DFT results

At the HSE06 on r²SCAN geometries level, an O atom (neighbours Zn at 1.90 Å (which has 3 O), Zn at 1.90 Å (3 O), Zn at 1.95 Å (4 O); 2.81 Å from the defect) at an O vacancy holding one H (charge +1; as H on metal; the missing O was bonded to 1 In and 2 Zn; nearest metals In at 1.9 Å, Zn at 2.2 Å, Zn at 2.3 Å, Zn at 3.3 Å and In at 4.1 Å) in a-InGaZnO₄ at a low density of 5.24 g/cm³ (remark: such values missed their lab check; a learned potential made the glass; includes a lasting rearrangement of the glass) shows a ¹⁷O quadrupole coupling C_Q (eQV_zz/h) of 5.31 MHz and a quadrupolar asymmetry of 0.52.